First-principles data

Formula & Case & Method & Remark & Thermochemical threshold energy at 0 K [eV] \\
\hline
gas-phase dissociative ionization e⁻ + Hf(EtCp) → Hf⁺ + EtCp + 2 e⁻ & - & CCSD(T)//ωB97X-D3(BJ) & not checked against measurements; spin-contaminated; an atom's spin-orbit lowering may be too small & 10.78 \\
gas-phase dissociative ionization e⁻ + Hf(allyl)(NMe2)3 → Hf(NMe2)3 + allyl⁺ + 2 e⁻ & - & r²SCAN-D4//ωB97X-D3(BJ) & not checked against measurements & 11.06 \\
gas-phase electron-impact dissociative ionization ZrF$_{4}$(AsH$_{3}$) + e⁻ → F⁺ + ZrF$_{3}$(AsH$_{3}$) + 2e⁻ & - & CCSD(T)//ωB97X-D3(BJ) & not checked against measurements & 24.12 \\
gas-phase dissociative electron attachment e⁻ + NiF(iPr-amd) → Ni(iPr-amd)⁻ (rearranged) + F & iPr-amd: N,N'-diisopropylacetamidinato & r²SCAN-D4//ωB97X-D3(BJ) & not checked against measurements; lacks the spin-orbit correction & 4.76 \\
GaCl$_{2}$⁺ + NC$_{4}$H$_{8}$ + 2e⁻ channel in electron ionization of gas-phase GaCl$_{2}$(NC$_{4}$H$_{8}$) & ligand: pyrrolidino & CCSD(T)//ωB97X-D3(BJ) & not checked against measurements & 11.41 \\
gas-phase dissociative ionization e⁻ + TiCl3(dmp) → TiCl2(dmp)⁺ + Cl + 2 e⁻ & dmp: 3-dimethylaminopropyl & r²SCAN-D4//ωB97X-D3(BJ) & not checked against measurements & 10.14 \\
the gas-phase dissociative ionization e⁻ + ScH(NMe2)2 → ScH(NMe2) + NMe2⁺ (rearranged) + 2 e⁻ & - & ωB97M-V//ωB97X-D3(BJ) & not checked against measurements & 9.58 \\
gas-phase dissociative ionization e⁻ + TeMe(NiPr2) → Te(NiPr2)⁺ + CH3 + 2 e⁻ & - & B2GP-PLYP-D3(BJ)//ωB97X-D3(BJ) & not checked against measurements; a ground state's spin is unsure & 8.99 \\
electron-induced ion-pair dissociation of gaseous CoI(CO)$_{3}$ into CO⁺ and CoI(CO)$_{2}$⁻ & - & CCSD(T)//ωB97X-D3(BJ) & not checked against measurements; some of this molecule's thresholds have a large triples correction; a ground state's spin is unsure & 12.97 \\
gas-phase dissociative electron attachment e⁻ + As(NH2)(NHtBu)2 → As(NH2)(NHtBu) + NHtBu⁻ & - & PBE0-D3(BJ)//ωB97X-D3(BJ) & not checked against measurements & 2.04 \\
gas-phase dissociative ionization e⁻ + BCl$_{3}$(thf) → BCl$_{3}$⁺ + THF + 2 e⁻ & thf: tetrahydrofuran & CCSD(T)//ωB97X-D3(BJ) & not checked against measurements & 12.34 \\
gas-phase dissociative electron attachment e⁻ + SnMe3(NCO) → SnMe3 + NCO⁻ & - & CCSD(T)//ωB97X-D3(BJ) & not checked against measurements & 0.70 \\
gas-phase dissociative ionization e⁻ + Pt(vtms)(CO)2 → Pt(vtms)(CO)⁺ + CO + 2 e⁻ & vtms: vinyltrimethylsilane & ωB97M-V//ωB97X-D3(BJ) & not checked against measurements; far from the other functionals & 9.10 \\
gas-phase dissociative ionization e⁻ + CoCp(vtms) → Co(vtms)⁺ (rearranged) + Cp + 2 e⁻ & vtms: vinyltrimethylsilane & PBE0-D3(BJ)//ωB97X-D3(BJ) & not checked against measurements & 9.47 \\
the gas-phase dissociative ionization e⁻ + CoCp(C2Me2)(CO) → Co(C2Me2)(CO)⁺ + Cp + 2 e⁻ & C2Me2: 2-butyne & B2GP-PLYP-D3(BJ)//ωB97X-D3(BJ) & not checked against measurements & 10.17 \\
gas-phase ion-pair formation e⁻ + NiMe2(tmeda) → NiMe2⁻ + tmeda⁺ + e⁻ & tmeda: tetramethylethylenediamine & r²SCAN-D4//ωB97X-D3(BJ) & not checked against measurements & 7.21 \\
gas-phase dissociative electron attachment e⁻ + Mg(SiMe3)Cl → MgCl⁻ + SiMe3 & - & B2GP-PLYP-D3(BJ)//ωB97X-D3(BJ) & not checked against measurements & 0.90 \\
the gas-phase dissociative ionization e⁻ + YCl2(NMe2) → YCl2 + NMe2⁺ (rearranged) + 2 e⁻ & - & r²SCAN-D4//ωB97X-D3(BJ) & not checked against measurements & 9.60 \\
gas-phase ion-pair formation e⁻ + MnCp(CO)(PH3) → MnCp(PH3)⁻ (as loosely held pieces) + CO⁺ + e⁻ & - & ωB97M-V//ωB97X-D3(BJ) & not checked against measurements; a ground state's spin is unsure & 14.51 \\
gas-phase dissociative electron attachment e⁻ + Rh(EtCp) → Rh + EtCp⁻ & - & CCSD(T)//ωB97X-D3(BJ) & not checked against measurements; a ground state's spin is unsure; an atom's spin-orbit lowering may be too small & 1.56 \\
gas-phase dissociative electron attachment e⁻ + W(CO)4(py) → W(CO)3(py)⁻ + CO & py: pyridine & B2GP-PLYP-D3(BJ)//ωB97X-D3(BJ) & not checked against measurements & 0.24 \\
gas-phase dissociative ionization e⁻ + Hf(NHtBu)(OMe)3 → Hf(OMe)3 + NHtBu⁺ (rearranged) + 2 e⁻ & - & PBE0-D3(BJ)//ωB97X-D3(BJ) & not checked against measurements & 9.10 \\
gas-phase dissociative ionization e⁻ + Ti(NMe2)(OH)3 → Ti(NMe2)(OH)2⁺ + OH + 2 e⁻ & - & CCSD(T)//ωB97X-D3(BJ) & not checked against measurements & 11.16 \\
gas-phase dissociative ionization e⁻ + Se(NH2)(OtBu) → Se(OtBu)⁺ + NH2 + 2 e⁻ & - & r²SCAN-D4//ωB97X-D3(BJ) & not checked against measurements & 10.46 \\